First-principles data

Formula & Case & Method & Remark & Result \\
\hline
Si(100)-(2×1), with one H on each dimer atom & recoil ejection of SiH from the surface, kick 50° from the outward normal at a random open azimuth to the group SiH as a whole, which has 3 Si-Si bonds to the surface and whose Si lies 1.39 Å below the highest atom, 1.18 nm² cell at 0 K & r2SCAN+rVV10 on r2SCAN geometries & the same calculation in r2SCAN missed its lab check on differences between elements' cohesive energies & unrelaxed binding energy of SiH (cost of removal as a neutral unit, all atoms fixed) 7.25 eV \\
bare rutile-type GeO$_{2}$(110) & recoil ejection of Ge from the surface, momentum imparted along the outward normal to Ge lying 1.09 Å below the uppermost atom and held to the surface by 6 Ge-O bonds, 1.07 nm² surface cell at 0 K & HSE06 on r2SCAN geometries & not checked against measurements & energy to remove a neutral Ge atom to infinity without relaxation 16.07 eV \\
hydroxylated monoclinic ZrO$_{2}$($\bar{1}$11) with 4.5 bridging OH per nm² & recoil ejection of Zr from the surface, momentum imparted along the outward normal to Zr lying 2.05 Å below the uppermost atom and held to the surface by 6 Zr-O bonds, 1.33 nm² surface cell at 0 K & RPBE on r2SCAN geometries & not checked against measurements; the free atom's calculated spin isn't the real one's & energy to remove a neutral Zr atom to infinity without relaxation 21.70 eV \\
hydroxylated monoclinic HfO2(-111), with 2.3 terminal OH and 2.3 bridging OH per nm², then modified (OH replaced by Br: 0.8 per nm²) & recoil ejection of Hf from the surface, kick along the outward normal to the Hf atom, which has 6 Hf-O and 1 Hf-Br bonds to the surface and lies 2.12 Å below the highest atom, 1.31 nm² cell at 0 K & r2SCAN+rVV10 on r2SCAN geometries & not checked against measurements & energy to remove a neutral Hf atom to infinity without relaxation 25.14 eV \\
clean Ge(100)-p(2×2) buckled-dimer surface after addition of 4.7 HCl per nm² & recoil ejection of Cl from the surface, Cl knocked outward at 0° to the surface normal, no atom higher, 1 Cl-Ge bond to the substrate, 1.28 nm² supercell at 0 K & HSE06 on r2SCAN geometries & the same calculation in r2SCAN missed its lab check on differences between elements' cohesive energies & energy to remove a neutral Cl atom to infinity without relaxation 3.70 eV \\
(0001) surface of 4H-SiC with every top-layer Si capped by a single H & recoil ejection of C from the surface, velocity given to the C atom at 25° from the outward normal, random unshadowed azimuth, C-Si bonds to the surface: 4, 2.10 Å beneath the highest atom, 0.98 nm² cell, T = 0 K & RPBE on r2SCAN geometries & not checked against measurements & energy to remove a neutral C atom to infinity without relaxation 12.40 eV \\
AlN(0001) with 0.75 ML F (three per four top-layer Al atoms) & recoil ejection of F from the surface, momentum imparted along the outward normal to F lying 0.49 Å below the uppermost atom and held to the surface by 2 F-Al bonds, 1.00 nm² surface cell at 0 K & HSE06 on r2SCAN geometries & not checked against measurements & energy to remove a neutral F atom to infinity without relaxation 6.93 eV \\
clean Cu(110) + 2.8 S/nm² & recoil ejection of S from the surface, S knocked outward at 0° to the surface normal, no atom higher, 5 S-Cu bonds to the substrate, 0.72 nm² supercell at 0 K & r2SCAN+rVV10 on r2SCAN geometries & the same calculation in r2SCAN missed its lab check on differences between elements' cohesive energies & energy to remove a neutral S atom to infinity without relaxation 5.41 eV \\
initially bare cubic TaN(100), then modified (added Cl: 2.6 per nm²) & recoil ejection of Cl from the surface, Cl knocked outward at 0° to the surface normal, no atom higher, 1 Cl-Ta bond to the substrate, 0.77 nm² supercell at 0 K & RPBE on r2SCAN geometries & not checked against measurements & energy to remove a neutral Cl atom to infinity without relaxation 4.18 eV \\
fluorinated bixbyite In2O3(111), with 10.1 F per nm² & recoil ejection of F from the surface, momentum imparted along the outward normal to F lying 0.39 Å below the uppermost atom and held to the surface by 2 F-In bonds, 1.78 nm² surface cell at 0 K & PBEsol on r2SCAN geometries & not checked against measurements & energy to remove a neutral F atom to infinity without relaxation 5.13 eV \\
Ir(111), with a quarter layer of O in fcc hollows (2×2) & recoil ejection of IrO from the surface, kick along the outward normal to the group IrO as a whole with ligands that it shared with its neighbours, which has 9 Ir-Ir and 2 O-Ir bonds to the surface and whose Ir lies 1.22 Å below the highest atom, 1.02 nm² cell at 0 K & PBEsol on r2SCAN geometries & the same calculation in r2SCAN missed its lab check on differences between elements' cohesive energies & unrelaxed binding energy of IrO (cost of removal as a neutral unit, all atoms fixed) 11.20 eV \\
NH$_{2}$/NH-terminated a-Si$_{3}$N$_{4}$, reconstructed, then dosed with HF at 5.2 nm⁻² & recoil ejection of NH3 from the surface, 0 K, 1.16 nm² cell, kick of NH$_{3}$ as one unit along the outward surface normal, not covalently bound, N 2.21 Å beneath the topmost atom & r2SCAN+rVV10 on r2SCAN geometries & not checked against measurements; a learned potential made the glass & unrelaxed binding energy of NH$_{3}$ (cost of removal as a neutral unit, all atoms fixed) 0.62 eV \\
Mo(110), with half a layer of O in threefold hollows (2×1), then modified (added F: 3.6 per nm²) & recoil ejection of F from the surface, F knocked outward at 0° to the surface normal, no atom higher, 3 F-Mo bonds to the substrate, 1.12 nm² supercell at 0 K & PBEsol on r2SCAN geometries & the same calculation in r2SCAN missed its lab check on differences between elements' cohesive energies & energy to remove a neutral F atom to infinity without relaxation 5.26 eV \\
monolayer of MoS2, then modified (added F: 2.9 per nm²) & recoil ejection of MoF3S from the surface, kick along the outward normal to the group MoF3S as a whole, which has 1 Mo-S bond to the surface and whose Mo lies 1.57 Å below the highest atom, 1.40 nm² cell at 0 K & DFT (r2SCAN) & not checked against measurements & unrelaxed binding energy of MoF$_{3}$S (cost of removal as a neutral unit, all atoms fixed) 2.02 eV \\
hydroxylated wurtzite ZnO(0001), with 5.6 bridging OH per nm² & recoil ejection of Zn from the surface, momentum imparted along the outward normal to Zn lying 2.37 Å below the uppermost atom and held to the surface by 4 Zn-O bonds, 1.08 nm² surface cell at 0 K & RPBE on r2SCAN geometries & not checked against measurements & energy to remove a neutral Zn atom to infinity without relaxation 5.80 eV \\
reconstructed OH-terminated amorphous Al$_{2}$O$_{3}$ surface after OH-to-Br exchange at 0.9 nm⁻² & recoil ejection of Br from the surface, Br knocked outward at 0° to the surface normal, starting 0.55 Å below the highest atom, 1 Br-Al bond to the substrate, 1.11 nm² supercell at 0 K & PBEsol on r2SCAN geometries & not checked against measurements; a learned potential made the glass & energy to remove a neutral Br atom to infinity without relaxation 5.09 eV \\
hydrogen-terminated Si$_{0.5}$Ge$_{0.5}$ (100)-(2×1) with singly capped dimer atoms, modified by adding 2.4 × 10¹⁴ cm⁻² of HCl & recoil ejection of Cl from the surface, Cl knocked outward at 0° to the surface normal, no atom higher, 1 Cl-Si bond to the substrate, 1.22 nm² supercell at 0 K & HSE06 on r2SCAN geometries & not checked against measurements & energy to remove a neutral Cl atom to infinity without relaxation 4.43 eV \\
hydroxylated anatase TiO2(001), with 4.7 terminal OH per nm² & recoil ejection of O from the surface, momentum imparted along the outward normal to O lying 1.62 Å below the uppermost atom and held to the surface by 2 O-Ti bonds, 1.28 nm² surface cell at 0 K & PBEsol on r2SCAN geometries & not checked against measurements & energy to remove a neutral O atom to infinity without relaxation 9.25 eV \\
clean MgO(100) after replacing O with 2 F at 0.7 nm⁻² & recoil ejection of F from the surface, F knocked outward at 0° to the surface normal, no atom higher, 2 F-Mg bonds to the substrate, 1.41 nm² supercell at 0 K & PBEsol on r2SCAN geometries & not checked against measurements & energy to remove a neutral F atom to infinity without relaxation 7.02 eV \\
reconstructed β-Ga$_{2}$O$_{3}$(010) surface, free of adsorbates & recoil ejection of O from the surface, momentum imparted along the outward normal to O lying 1.53 Å below the uppermost atom and held to the surface by 3 O-Ga bonds, 1.37 nm² surface cell at 0 K & PBEsol on r2SCAN geometries & not checked against measurements & energy to remove a neutral O atom to infinity without relaxation 7.25 eV \\
SiO$_{2}$ (α-cristobalite) (101) having 4.9 F per nm², with HF added at 0.6 per nm² & recoil ejection of H from the surface, H knocked outward at 0° to the surface normal, no atom higher, 1 H-O bond to the substrate, 1.63 nm² supercell at 0 K & r2SCAN+rVV10 on r2SCAN geometries & not checked against measurements & energy to remove a neutral H atom to infinity without relaxation 5.59 eV \\
mixed NH$_{2}$/OH/NH-terminated a-Si$_{2}$N$_{2}$O (1.7, 3.4 and 3.4 per nm² respectively) & recoil ejection of O from the surface, momentum imparted along the outward normal to O lying 2.79 Å below the uppermost atom and held to the surface by 2 O-Si bonds, 1.18 nm² surface cell at 0 K & HSE06 on r2SCAN geometries & not checked against measurements; a learned potential made the glass & energy to remove a neutral O atom to infinity without relaxation 9.32 eV \\